Within PET-MAD-S 1.6+D3(BJ) (machine-learned potential), AuBaSbTe₃ (P2₁/m) (remark: without LO-TO splitting) is found to have a top zone-centre optical mode of 141 cm-1. Ge_Al in AlZn₂Au₂ (P2/c) (1 in 6) was studied in HISS, where its density of states N(E) averaged over approximately E_F ± 0.4 eV equals 0.242 states/eV per atom. A neutral Zr vacancy (3-fold site) in Zr3C2S (P63/mmc) (48-atom cell, from the pure elements) was studied in SOGGA (remark: doubtful: it includes the strain energy of another functional's geometry), where its formation enthalpy equals 5.62 eV. Cd_Al (site 3 of 3) in Al₃InSc₂N₆ (Pmm2) (1 in 12) was studied in GGA-PBEsol, where its energy of substitution equals 5.50 eV.